Calculated properties

Q: What does r2SCAN with spin–orbit coupling give for Fr1 O10 Sr2 Ta3 (P4/mmm)?
A: The valence spin splitting is 0.00 meV, the valence spin splitting coefficient α is 0.00 eV Å, the conduction spin splitting is 0.00 meV and the conduction spin splitting coefficient α is 0.00 eV Å.

Task: estimate the r2SCAN with spin–orbit coupling result for La1 Mg3 Sb3 (R-3).
Answer: valence spin splitting 0.00 meV, valence spin splitting coefficient α 0.00 eV Å, conduction spin splitting 0.00 meV and conduction spin splitting coefficient α 0.00 eV Å